Simulation summary

## LiLaSb2O7 (No. 119)
r²SCAN results
density: 5.575 g/cc
average nearest-neighbor distance: 2.030 Å
a-axis lattice constant: 3.892 Å
c-axis lattice parameter: 19.71 Å
average of the 5 shortest interatomic distances from the Sb site: 1.975 Å

## GaAl2NSb2 (No. 156)
WC results
E_f: 0.00 eV atom⁻¹

## simple cubic As
PBE results
density: 6.119 g/cc
average nearest-neighbor distance: 2.729 Å
a-axis lattice constant: 2.729 Å
average of the 6 shortest interatomic distances from the As site: 2.729 Å
experimental value: As (grey, R-3m): density = 5.73 g/cm³ (293 K)

## AlBNP (No. 156)
rev-vdW-DF2 results
a-axis lattice constant: 3.024 Å
c-axis lattice parameter: 13.67 Å
density: 2.539 g/cc
average nearest-neighbor distance: 1.886 Å

## intermetallic LiPdGa2 (No. 225)
r²SCAN results
remark: without LO-TO splitting
highest phonon wavenumber at q = 0 (without LO–TO splitting): 354 cm^-1

## Hg2ZnTe3 (C2), +0.5% uniaxial strain along [100]
PBE results
remark: doubtful
direction-averaged optical dielectric constant: 13.27
orientationally averaged refractive index in the long-wavelength limit: 3.643

## rock-salt PbTe (No. 225)
B3LYP results
computed energy gap: 1.77 eV
experimental value: band gap = 0.3 eV (approximate)

## K2GeAs2 (No. 72)
PBE results
remark: without LO-TO splitting
highest phonon wavenumber at q = 0 (without LO–TO splitting): 256 cm^-1